{"compound": "Na₄Sn₃GeP₄", "space_group": "P3m1, No. 156", "method": "r2SCAN+rVV10", "E_f [eV atom⁻¹]": -0.37}
{"compound": "Ba₂PN₃", "space_group": "Cmcm, No. 63", "method": "DFT (r2SCAN)", "E_f [eV atom⁻¹]": -1.01}
{"compound": "MgZnBeTe3", "space_group": "Cc", "method": "HSEsol", "E_f [eV atom⁻¹]": -0.68}
{"compound": "Pb₂Zr₁₁N₁₀ (lead zirconium nitride)", "space_group": "P-3m1, No. 164", "method": "DFT (r2SCAN)", "E_f [eV atom⁻¹]": -1.70}
{"compound": "SnGe2O6", "space_group": "P42/mnm", "method": "r2SCAN+rVV10", "E_f [eV atom⁻¹]": -1.88}
{"compound": "HfTiRuIr intermetallic", "space_group": "Cmcm, No. 63", "method": "OFR2", "E_f [eV atom⁻¹]": -0.85}
{"compound": "ThRu₂Si₂ (thorium ruthenium silicide)", "space_group": "Fddd, No. 70", "method": "DFT (r2SCAN)", "E_f [eV atom⁻¹]": -0.87}
{"compound": "Hf₂Ta₆C₇ (hafnium tantalum carbide)", "space_group": "P4₃32, No. 212", "method": "DFT (r2SCAN)", "E_f [eV atom⁻¹]": -0.84}
{"compound": "V₃MoN₅ (vanadium molybdenum nitride)", "space_group": "P6₃mc, No. 186", "method": "DFT (r2SCAN)", "E_f [eV atom⁻¹]": -0.98}
{"compound": "K₁₅Ga₇Al₈O₂₈(NH₂)F₃", "space_group": "P1, No. 1", "method": "hybrid DFT (HSE06)", "E_f [eV atom⁻¹]": -2.27}
{"compound": "Be₂AsBr", "space_group": "Pna2₁, No. 33", "method": "r2SCAN+rVV10", "E_f [eV atom⁻¹]": -0.42}
{"compound": "Ga2S3", "space_group": "C2221", "method": "DFT (r2SCAN)", "E_f [eV atom⁻¹]": -0.79, "lab value": "Ga2S3 (Cc): formation enthalpy = -122.8 kcal/mol (298 K)"}
{"compound": "BaBeSiO₂F₄", "space_group": "P2₁, No. 4", "method": "DFT (r2SCAN)", "E_f [eV atom⁻¹]": -3.60}
{"compound": "CsK7Si8", "space_group": "Pa-3", "method": "DFT (r2SCAN)", "E_f [eV atom⁻¹]": -0.11}
{"compound": "2H-molybdenum sulfide selenide", "method": "r2SCAN+rVV10", "E_f [eV atom⁻¹]": -0.87}
{"compound": "CaAgSF", "space_group": "Pccm, No. 49", "method": "r2SCAN+rVV10", "E_f [eV atom⁻¹]": -2.27}
{"compound": "Y₄HfN₅ (yttrium hafnium nitride)", "space_group": "R-3m, No. 166", "method": "DFT (r2SCAN)", "E_f [eV atom⁻¹]": -1.94}
{"compound": "Ho2S3", "space_group": "R-3c", "method": "hybrid DFT (HSE06)", "E_f [eV atom⁻¹]": -2.30}
{"compound": "Zn5Al4S11", "space_group": "P1", "method": "DFT (r2SCAN)", "E_f [eV atom⁻¹]": -1.10}
{"compound": "Er4RuOs", "space_group": "C2/c", "method": "DFT (r2SCAN)", "E_f [eV atom⁻¹]": -0.40}
{"compound": "Ti₂Nb₄Hg₄Al₂C₃", "space_group": "R-3m, No. 166", "method": "r2SCAN+rVV10", "E_f [eV atom⁻¹]": -0.51}
{"compound": "lithium orthotantalate", "space_group": "P2/c, No. 13", "method": "DFT (r2SCAN)", "E_f [eV atom⁻¹]": -2.71}
{"compound": "AgAlSiO₄", "space_group": "P6₃, No. 173", "method": "hybrid DFT (HSE06)", "E_f [eV atom⁻¹]": -2.40}
{"compound": "MnGa₃O₆ (manganese gallium oxide)", "space_group": "P-1, No. 2", "method": "DFT (r2SCAN)", "E_f [eV atom⁻¹]": -2.07}